DFT results

Compound & Symmetry & Case & Theory & Remark & Largest spin moment on one atom [μB] \\
\hline
AlFeLa2O6 & P4/mmm, no. 123 & at 5 GPa & DFT-LDA & doubtful & 2.315 \\
V2Bi2O7 & Fd-3m, no. 227 & - & r²SCAN & - & 1.100 \\